DFT results

formula; symmetry; functional; result
Sr2Pt5Au5; Pmmm; r²SCAN; "platinum 5d occupation number per atom 9.2; Pt 5d-band center vs. E_F (occupied states) -2.73 eV; gold 5d occupation number per atom 9.7; Au 5d-band center vs. E_F (occupied states) -4.44 eV"
Gd₃AsS₅Cl₂; Cc; r²SCAN; "gadolinium 5d occupation number per atom 1.7; gadolinium 4f occupation number per atom 7.1; normalized first moment of the occupied Gd 4f projected density of states about the VBM -4.37 eV; arsenic 4s occupation number per atom 1.7; normalized first moment of the occupied As 4s projected density of states about the VBM -10.28 eV; arsenic 4p occupation number per atom 2.7"
Ta₃CoAl₂N; Fd3̄m; r²SCAN; "nitrogen 2p occupation number per atom 4.0; N 2p-band center vs. E_F (occupied states) -6.65 eV"
TaMnIrAl; F4̄3m; r²SCAN; "tantalum 5d occupation number per atom 3.9; normalized first moment of the occupied Ta 5d projected density of states about the VBM -3.53 eV; manganese 3d occupation number per atom 6.1; normalized first moment of the occupied Mn 3d projected density of states about the VBM -1.32 eV; iridium 5d occupation number per atom 7.9; normalized first moment of the occupied Ir 5d projected density of states about the VBM -4.14 eV"
YZrGa₄; I4̄m2; r²SCAN; "yttrium 4d occupation number per atom 2.1; Y 4d-band center vs. E_F (occupied states) -2.27 eV; zirconium 4d occupation number per atom 3.0; Zr 4d-band center vs. E_F (occupied states) -1.68 eV; gallium 4s occupation number per atom 0.9; Ga 4s-band center vs. E_F (occupied states) -7.62 eV"
HfTiCu₂Ge₄; P4mm; r²SCAN; "hafnium 5d occupation number per atom 3.3; Hf 5d-band center vs. E_F (occupied states) -2.62 eV; titanium 3d occupation number per atom 3.0; Ti 3d-band center vs. E_F (occupied states) -1.73 eV; copper 3d occupation number per atom 9.7; Cu 3d-band center vs. E_F (occupied states) -3.41 eV"
Y₄AgIn₃; P4/mmm; r²SCAN; "yttrium 4d occupation number per atom 2.1; Y 4d-band center vs. E_F (occupied states) -1.94 eV; silver 4d occupation number per atom 9.7; Ag 4d-band center vs. E_F (occupied states) -5.26 eV; indium 5s occupation number per atom 1.2; In 5s-band center vs. E_F (occupied states) -5.80 eV"
Mg₂Ga₉Sn; P4/mmm; r²SCAN; "tin 5p occupation number per atom 2.2; Sn 5p-band center vs. E_F (occupied states) -4.08 eV"
BaAgAsS₃; C2/m; r2SCAN+rVV10; "arsenic 4p occupation number per atom 2.9; sulfur 3p occupation number per atom 4.9; normalized first moment of the occupied S 3p projected density of states about the VBM -2.67 eV"
Y₂CoB₁₀; Pbam; r²SCAN; "yttrium 4d occupation number per atom 1.7; Y 4d-band center vs. E_F (occupied states) -4.29 eV; cobalt 3d occupation number per atom 7.8; Co 3d-band center vs. E_F (occupied states) -2.42 eV; boron 2p occupation number per atom 2.5; B 2p-band center vs. E_F (occupied states) -5.22 eV"
YCo₂SiP; I4mm; r²SCAN; "yttrium 4d occupation number per atom 2.3; Y 4d-band center vs. E_F (occupied states) -3.20 eV; cobalt 3d occupation number per atom 8.0; Co 3d-band center vs. E_F (occupied states) -2.08 eV; silicon 3p occupation number per atom 3.0; Si 3p-band center vs. E_F (occupied states) -3.91 eV"
Ce₄PuS₁₀; I4/m; r²SCAN; "cerium 5d occupation number per atom 2.0; cerium 4f occupation number per atom 1.1; normalized first moment of the occupied Ce 4f projected density of states about the VBM -0.90 eV; plutonium 6d occupation number per atom 2.3; plutonium 5f occupation number per atom 5.1; normalized first moment of the occupied Pu 5f projected density of states about the VBM -1.24 eV"